Calculated properties

formula & space group & method & result \\
\hline
Co4 Hf5 In1 & P4/mmm & r2SCAN meta-GGA & Bader volume averaged over Hf sites 15.0 Å3; Bader volume averaged over Co sites 17.7 Å3; Bader volume averaged over In sites 25.1 Å3 \\
CaIrZnGa & Amm2 & r2SCAN meta-GGA & Bader volume averaged over Ca sites 13.8 Å3; Bader volume averaged over Ir sites 26.1 Å3; Bader volume averaged over Zn sites 17.8 Å3; Bader volume averaged over Ga sites 18.6 Å3 \\
C$_8$H$_{14}$O$_4$ & P2$_1$/c & r2SCAN+rVV10 & Bader volume averaged over C sites 7.2 Å3; Bader volume averaged over H sites 5.8 Å3; Bader volume averaged over O sites 16.7 Å3 \\
Br2 Co1 F1 Rb1 & P2$_1$/m & r2SCAN+U+rVV10 & Bader volume averaged over Rb sites 27.0 Å3; Bader volume averaged over Co sites 11.4 Å3; Bader volume averaged over Br sites 34.0 Å3; Bader volume averaged over F sites 16.1 Å3 \\
C14H12Ag2N2O4 & C2/c & r2SCAN+rVV10 & Bader volume averaged over Ag sites 19.4 Å3; Bader volume averaged over C sites 8.7 Å3; Bader volume averaged over O sites 15.0 Å3; Bader volume averaged over N sites 12.7 Å3; Bader volume averaged over H sites 6.2 Å3 \\
Ba6N3Br2Cl & C2/m & r2SCAN+rVV10 & Bader volume averaged over Ba sites 27.6 Å3; Bader volume averaged over N sites 21.6 Å3; Bader volume averaged over Br sites 37.7 Å3; Bader volume averaged over Cl sites 34.0 Å3 \\
Ge1 La2 P1 Pd2 & P$\bar{6}$m2 & r2SCAN meta-GGA & Bader volume averaged over La sites 21.6 Å3; Bader volume averaged over Pd sites 22.0 Å3; Bader volume averaged over Ge sites 23.0 Å3; Bader volume averaged over P sites 22.6 Å3 \\
C2 La2 Se1 & C2/c & r2SCAN meta-GGA & Bader volume averaged over La sites 22.1 Å3; Bader volume averaged over C sites 15.5 Å3; Bader volume averaged over Se sites 34.5 Å3 \\
In2 Mg4 Sr1 Zn1 & R$\bar{3}$m & r2SCAN meta-GGA & Bader volume averaged over Sr sites 22.1 Å3; Bader volume averaged over Mg sites 10.3 Å3; Bader volume averaged over Zn sites 33.2 Å3; Bader volume averaged over In sites 49.8 Å3 \\
Lu2Ge2O7 & P-1 & r2SCAN meta-GGA & Bader volume averaged over Lu sites 12.1 Å3; Bader volume averaged over Ge sites 7.4 Å3; Bader volume averaged over O sites 13.7 Å3 \\
Sc4MnAg3 & P4/mmm & r2SCAN meta-GGA & Bader volume averaged over Sc sites 12.4 Å3; Bader volume averaged over Mn sites 25.5 Å3; Bader volume averaged over Ag sites 27.8 Å3 \\
Hf5MoN6 & C2/m & r2SCAN meta-GGA & Bader volume averaged over Hf sites 10.7 Å3; Bader volume averaged over Mo sites 13.7 Å3; Bader volume averaged over N sites 11.5 Å3 \\
Cr1 Li1 O4 Rb1 & P31c & r2SCAN meta-GGA & Bader volume averaged over Rb sites 26.0 Å3; Bader volume averaged over Li sites 3.1 Å3; Bader volume averaged over Cr sites 7.2 Å3; Bader volume averaged over O sites 18.3 Å3 \\
Sr2Zn2In & Cmmm & r2SCAN meta-GGA & Bader volume averaged over Sr sites 21.2 Å3; Bader volume averaged over Zn sites 27.1 Å3; Bader volume averaged over In sites 43.7 Å3 \\
AuGe2Te2 & C2/c & r2SCAN+rVV10 & Bader volume averaged over Au sites 24.4 Å3; Bader volume averaged over Ge sites 19.3 Å3; Bader volume averaged over Te sites 32.7 Å3 \\
Ca1 F1 S1 & Cmce & r2SCAN meta-GGA & Bader volume averaged over Ca sites 12.3 Å3; Bader volume averaged over S sites 24.5 Å3; Bader volume averaged over F sites 14.8 Å3 \\
NaICl6 & C2/c & r2SCAN+rVV10 & Bader volume averaged over Na sites 10.3 Å3; Bader volume averaged over I sites 16.9 Å3; Bader volume averaged over Cl sites 31.6 Å3 \\
C14H18N2O3S & P-1 & r2SCAN+rVV10 & Bader volume averaged over C sites 9.0 Å3; Bader volume averaged over H sites 6.4 Å3; Bader volume averaged over O sites 15.7 Å3; Bader volume averaged over N sites 13.0 Å3; Bader volume averaged over S sites 30.4 Å3 \\
Fe1 Ge1 Ni1 & P2$_1$/m & r2SCAN meta-GGA & Bader volume averaged over Fe sites 10.9 Å3; Bader volume averaged over Ni sites 11.8 Å3; Bader volume averaged over Ge sites 14.1 Å3 \\
As4 La2 Rh3 V1 & P$\bar{4}$m2 & r2SCAN meta-GGA & Bader volume averaged over La sites 21.2 Å3; Bader volume averaged over V sites 12.8 Å3; Bader volume averaged over Rh sites 19.0 Å3; Bader volume averaged over As sites 19.4 Å3 \\
Ba1 Ga1 Pt2 Sn1 & P4/nmm & r2SCAN meta-GGA & Bader volume averaged over Ba sites 24.9 Å3; Bader volume averaged over Pt sites 26.4 Å3; Bader volume averaged over Ga sites 15.9 Å3; Bader volume averaged over Sn sites 20.7 Å3 \\
Cl2 F8 Li1 & C2/c & r2SCAN+rVV10 & Bader volume averaged over Li sites 3.2 Å3; Bader volume averaged over Cl sites 12.5 Å3; Bader volume averaged over F sites 14.3 Å3 \\
Co3 Ge1 & Cmcm & r2SCAN meta-GGA & Bader volume averaged over Co sites 10.8 Å3; Bader volume averaged over Ge sites 12.8 Å3 \\
Ca1 F5 Mn1 & C2/c & r2SCAN+U & Bader volume averaged over Ca sites 11.9 Å3; Bader volume averaged over Mn sites 7.5 Å3; Bader volume averaged over F sites 16.2 Å3 \\
BaPdAgSn2 & I-4m2 & r2SCAN meta-GGA & Bader volume averaged over Ba sites 27.5 Å3; Bader volume averaged over Pd sites 24.5 Å3; Bader volume averaged over Ag sites 23.2 Å3; Bader volume averaged over Sn sites 27.4 Å3 \\
LaBi2F11 & Ibam & r2SCAN meta-GGA & Bader volume averaged over La sites 17.8 Å3; Bader volume averaged over Bi sites 14.0 Å3; Bader volume averaged over F sites 15.8 Å3 \\
Ca1 N6 Zr4 & Cmcm & r2SCAN meta-GGA & Bader volume averaged over Ca sites 11.9 Å3; Bader volume averaged over Zr sites 10.9 Å3; Bader volume averaged over N sites 14.6 Å3 \\
Ag2 Ba2 S3 & C2/m & r2SCAN+rVV10 & Bader volume averaged over Ag sites 20.0 Å3; Bader volume averaged over Ba sites 26.1 Å3; Bader volume averaged over S sites 27.8 Å3 \\
Au1 Cu1 Zr6 & Pm$\bar{3}$ & r2SCAN meta-GGA & Bader volume averaged over Zr sites 18.6 Å3; Bader volume averaged over Cu sites 23.3 Å3; Bader volume averaged over Au sites 29.3 Å3 \\
Al1 Ga2 Mn3 & Cmmm & r2SCAN meta-GGA & Bader volume averaged over Mn sites 13.5 Å3; Bader volume averaged over Ga sites 16.4 Å3; Bader volume averaged over Al sites 10.9 Å3 \\
C6H16Ag2Cl4N2 & P21/c & r2SCAN+rVV10 & Bader volume averaged over Ag sites 21.5 Å3; Bader volume averaged over C sites 8.1 Å3; Bader volume averaged over N sites 10.1 Å3; Bader volume averaged over H sites 5.3 Å3; Bader volume averaged over Cl sites 30.3 Å3 \\
Y2PdSi3 & Fmmm & r2SCAN meta-GGA & Bader volume averaged over Y sites 15.5 Å3; Bader volume averaged over Pd sites 23.8 Å3; Bader volume averaged over Si sites 20.6 Å3 \\